With r2SCAN+rVV10, we obtain for Au(111) on top of Sr3GaN3(0001) (remark: this method failed a lab check: work of separation) a work of separation W_sep of 1.32 J/m2.